First-principles data

Task: estimate the HSE06 result for the vacancy-hydrogen pair (V_Hf–H_i) in baddeleyite-type HfO2 (spin-polarized, total moment 0 μB at charge state +1 and 1 μB at charge state 0, not the lowest-energy structure but a metastable one at charge state +1) (remark: may be a broken-symmetry spin state; from an extrapolated curve; such values missed their lab check).
Answer: relaxation energy (charge +1, from the geometry of charge 0) 0.90 eV and Huang Rhys factor (charge +1, from the geometry of charge 0) 29